DFT results

Crystal  Space group  System  Method  Remark  Result
RhCl3 adsorbed on Al/Rh-terminated RhAl(110) precovered with 7.9 CH3 per nm²  -  1.01 nm² cell  rev-vdW-DF2  this method missed its lab check on clean surfaces; an adsorbed state may be short-lived; it may split as it lands  ΔE_ads relative to the clean surface (positive = weaker adsorption) 2.64 eV
aqueous oxidation of the Si-C bond in SiF3-CH2SiH3, a cluster model of SiC or SiCO, by H2O2  -  3 additional explicit water molecules, 1 M etchant, stepwise oxidation  r²SCAN-D4/SMD//B3LYP-D4  this method missed its lab check; the change with temperature is unreliable  log10 of the per-bond transition state theory rate in s⁻¹ at 80 °C in 1 M etchant 0.3
amorphous ZrO2 on amorphous Al2O3  -  O vacancy (charge 0; 1.9 Å into the amorphous ZrO2 from the interface; nearest its centre are Zr at 2.0 Å, Zr at 2.1 Å and Zr at 2.2 Å) in a stack  PBEsol on HSE06 geometries  atoms' shifts narrowly missed their lab check; one small model of the interface  defect-induced Zr 3d core-level binding-energy shift without final-state effects, for an individual atom 2.0 Å from the defect centre 0.13 eV; defect-induced Zr 3d core-level binding-energy shift without final-state effects, for an individual atom 2.1 Å from the defect centre -0.36 eV; defect-induced Zr 3d core-level binding-energy shift without final-state effects, for an individual atom 2.2 Å from the defect centre -0.36 eV; defect-induced O 1s BE shift without final-state effects (one atom 2.5 Å from the defect center, lower signed value of the 2 site types there) 0.06 eV; initial-state O 1s core-level shift (CLS) in binding energy due to the defect for a single atom at 2.5 Å from its centre (higher in value of 2 inequivalent sites there) 0.17 eV; defect-induced O 1s core-level binding-energy shift without final-state effects, for an individual atom 2.7 Å from the defect centre 0.11 eV
rhombohedral LaAlO3  R-3c  Cr_i, in the lowest-lying minimum on its diffusion path  DFT (r2SCAN)  rough, as the host's stress is far from linear; a rival form or path lies close; not checked against measurements  relaxation volume of the defect with charge +2, electron chemical potential at the VBM 18.0 Å^3; relaxation volume ΔV_rel of the +2 charge state, Fermi energy at the conduction band edge 16.1 Å^3